DFT results

- amorphous SiO₂ slab carrying 4.1 F atoms per nm² of surface, etch step (*O)SiF3 + HF(g) + H2O(g) → *OH + H2O(g) + SiF4(g) (HF breaking the last Si-O back bond, with H2O as the proton's relay; once the site has reacted with 2 HF), reacting Si initially has nearest neighbors F at 1.56, 1.57 and 1.57 Å and O at 1.60 Å and loses its bond to the one at 1.60 Å, 1.45 nm² cell: rev-vdW-DF2//r2SCAN+rVV10 (remark: not checked against measurements; one patch of a glass that a learned potential made; one site of one small amorphous model; the surface is metastable, as it has a lower form) coadsorption energy E_coads of both reactant molecules (negative = bound) -1.12 eV, E_rxn (non-interacting products minus non-interacting reactants) -0.08 eV, E(adsorbed products) − E(separated reactants) -0.82 eV, energy required to desorb both gaseous products 0.75 eV